LiAc2USe6 (space group R3, no. 146) | r2SCAN+rVV10 | per-atom electron population of the occupied Ac(6d) states 1.7 | per-atom electron population of the occupied Ac(5f) states 0.4 | Ac 5f-band center vs. VBM (occupied states) -2.70 eV | per-atom electron population of the occupied U(6d) states 2.7 | per-atom electron population of the occupied U(5f) states 2.9 | U 5f-band center vs. VBM (occupied states) -0.63 eV
BaAgAu2Si (space group P4/mmm) | r2SCAN | spectral width of the indefinite-permittivity range 0.00 eV | mean imaginary part of the interband dielectric function from 800 to 2500 nm 7.0
tetragonal SrEuTl$_{2}$ (space group #123) | r2SCAN | absolute value of the spin moment μ$_{S}$ at the Eu site (SOC included) 6.88 μ_B
trigonal KGaThCl$_{6}$ (space group #163) | r2SCAN+rVV10 | minimum Th–Cl interatomic distance 2.69 Å | minimum Ga–Cl interatomic distance 3.01 Å | minimum K–Cl interatomic distance 3.10 Å
trigonal Mn$_{2}$Co$_{3}$Ge (space group #164) | r2SCAN | per-atom electron population of the occupied Mn(3d) states 5.8 | manganese 3d band centre (filled states only, Fermi level at zero) -2.21 eV | per-atom electron population of the occupied Co(3d) states 7.9 | cobalt 3d band centre (filled states only, Fermi level at zero) -1.86 eV | per-atom electron population of the occupied Ge(4s) states 1.4 | germanium 4s band centre (filled states only, Fermi level at zero) -9.92 eV
cubic Ca$_{5}$Pd$_{6}$Sn$_{6}$ (space group #229) | r2SCAN | color coordinate L* 77 | CIELAB a* -3 | b* value 11 | CIELAB chroma C* 11
orthorhombic ThVB$_{4}$ (space group #65) | r2SCAN with spin–orbit coupling | vanadium orbital moment m$_{orb}$ for S ∥ a -0.036 μ_B | V orbital moment for magnetization along the b axis -0.026 μ_B
Rb2Sb4S7 (space group P-1) | r2SCAN+rVV10 | effective electron mass at 10° to the [10$\bar{1}$] direction 0.51 m_e | effective electron mass at 16° to the [1$\bar{1}$1] direction 4.8 m_e | conduction-band effective mass at 17° to the b direction 6.6 m_e
Sc2Pd2Ga (space group Immm) | r2SCAN | interband ε$_{2}$ at 0.5 eV 38 | interband ε$_{2}$ at 0.75 eV 34 | interband ε$_{2}$ at 1 eV 26 | interband ε$_{2}$ at 1.25 eV 21 | interband ε$_{2}$ at 1.5 eV 19 | interband ε$_{2}$ at 2 eV 13
tetragonal SrPdAuIn$_{2}$ (space group #129) | r2SCAN | average volume of strontium atoms by Bader partitioning 20.4 Å^3 | average volume of palladium atoms by Bader partitioning 24.4 Å^3 | average volume of gold atoms by Bader partitioning 31.2 Å^3 | average volume of indium atoms by Bader partitioning 22.7 Å^3
orthorhombic YMg$_{5}$Ir$_{2}$ (space group #71) | r2SCAN | interband ε$_{2}$ at 0.5 eV 55 | interband ε$_{2}$ at 0.75 eV 40 | interband ε$_{2}$ at 1 eV 40 | interband ε$_{2}$ at 1.25 eV 33 | interband ε$_{2}$ at 1.5 eV 26 | interband ε$_{2}$ at 2 eV 17
Eu5Rh2 (space group C2/c) | r2SCAN | average volume of europium atoms by Bader partitioning 26.7 Å^3 | average volume of rhodium atoms by Bader partitioning 36.3 Å^3